Task: estimate the r2SCAN+rVV10 result for NaAsTeO6 (P321, no. 150).
Answer: bulk modulus 137 GPa

Task: estimate the r2SCAN result for the ScMn2Co4Ga (112) surface (P4/mmm, no. 123).
Answer: surface energy 1.87 J/m²

Q: What does r2SCAN+U give for LiCu3HfTiO6 (C2)?
A: The bulk modulus is 114 GPa.

Task: estimate the r2SCAN, with independent particles result for Li5Ag4Sb3 (I-4m2).
Answer: film's extinction coefficient k at 365 nm 2.97 and film's refractive index n at 365 nm 3.59

Q: What does r2SCAN give for the Be3V2O8 (10-11) surface (R3, no. 146) (remark: may be polar)?
A: The surface energy is 1.01 J/m².

Q: What does r2SCAN, with HSE06's ε∞ give for Ti2RuO6 (P42/mnm)?
A: The static dielectric constant is 102.6.

Task: estimate the r2SCAN result for the Rb3ReO5 (1-10) surface (P-1, no. 2).
Answer: surface energy 0.20 J/m²

Q: What does r2SCAN give for Na2BiSbSe4 (P2_1/m, no. 11)?
A: The volume is 26.5 Å³ per atom.

Q: What does r2SCAN+U give for Li2VO2F (P-3m1)?
A: The density is 3.69 g/cm³ and the energy above competing phases is 4 meV/atom.

Task: estimate the r2SCAN result for Ta2Mo2O11 (C2/m, no. 12).
Answer: density 6.07 g/cm³, energy above competing phases 41 meV/atom and cohesive energy 6.41 eV/atom

Task: estimate the r2SCAN result for BaBeSiSe4 (Ama2).
Answer: magnetic moment 0.00 μB per atom

Task: estimate the r2SCAN result for LiAuSn (P6_3/mmc, no. 194).
Answer: formation energy -0.42 eV per atom

Q: What does r2SCAN+rVV10 give for K2Cd2Te3 (C2/c)?
A: The density is 4.54 g/cm³, the energy above competing phases is 2 meV/atom and the cohesive energy is 2.60 eV/atom.

Q: What does r2SCAN give for Ge3W2O12 (R-3c)?
A: The density is 4.84 g/cm³, the energy above competing phases is 96 meV/atom and the cohesive energy is 5.58 eV/atom.

Task: estimate the r2SCAN+rVV10 result for Zr2Nb4In (P4/nmm, no. 129).
Answer: formation energy -0.12 eV per atom

Task: estimate the r2SCAN result for SrOs3RhB4 (Pc, no. 7) (remark: the magnetic order is undecided).
Answer: magnetic moment 0.04 μB per atom

Q: What does HSE06 give for Mg4CuAg3Sb4 (I-4c2, no. 120)?
A: The theoretical least direct gap is 0.63 eV.

Task: estimate the strained cells' levels (r2SCAN, without spin-orbit coupling) result for YSc2Au3Sb4 (I-42d, no. 122) (temperature: 600, bands: hse06, carriers: holes, doping: 19).
Answer: holes' deformation potential 0.7 eV

Task: estimate the HSE06 result for PbSnTe2 (R-3m).
Answer: theoretical band gap 0.66 eV

Task: estimate the G0W0@r2SCAN result for ordered Ta0.75Nb0.25C (R-3m, no. 166).
Answer: lifetime of electrons at 2 eV by G0W0 8.6 fs, inelastic mean free path of electrons at 2 eV by G0W0 5.6 nm, inelastic mean free path of electrons at 5 eV by G0W0 1.9 nm, lifetime of holes at 2 eV by G0W0 14.4 fs and inelastic mean free path of holes at 2 eV by G0W0 9.6 nm

Task: estimate the HSE06, of the electrons alone, at long wavelengths result for Ag7NbS6 (Pc).
Answer: birefringence 0.036 and refractive index 2.537

Q: What does r2SCAN give for Rb2Y2Al2OS6 (P-31m, no. 162)?
A: The formation energy is -2.02 eV per atom.

Task: estimate the perturbation theory (r2SCAN) result for ordered Sn0.5Ge0.5Te (R3m, no. 160).
Answer: electronic permittivity, as AMSET was given it 38.8

Q: What does r2SCAN give for Mo4ReN3 (P3m1, no. 156)?
A: The magnetic moment is 0.00 μB per atom.

Task: estimate the r2SCAN result for the Sc3Al8Ge (100) surface (C2/m, no. 12).
Answer: work function 3.93 eV

Q: What does r2SCAN with the coupling to phonons give for BeB2 (P63mc)?
A: The Sommerfeld coefficient γ in r2SCAN is 0.77 mJ/(mol K²).

Q: What does a fit to the RPA's screening (on r2SCAN's bands) give for Al2Ti2GeO9 (C2/c, no. 15)?
A: The inverse range of the screening is 1.45 Å⁻¹.

Q: What does r2SCAN give for Mg2GeSiN4 (Pmn21)?
A: The shear modulus is 93 GPa and the Young's modulus is 236 GPa.

Q: What does r2SCAN give for SrTeO3 (C2/c, no. 15) (temperature: 300)?
A: The share of the heat-carrying phonons' scattering that is by four-phonon collisions at 300 K by the Boltzmann equation in r2SCAN is 36.8 % and the free path beyond which half of the heat is carried at 300 K by the Boltzmann equation in r2SCAN is 7.0 nm.

Q: What does r2SCAN give for MgAl3GeN5 (Pmn2_1, no. 31)?
A: The bulk modulus is 191 GPa.

Task: estimate the r2SCAN result for Al2WO6 (P-31m, no. 162).
Answer: bulk modulus 270 GPa

Task: estimate the r2SCAN+U result for BiCu4Ti2TaO12 (P1).
Answer: formation energy -2.01 eV per atom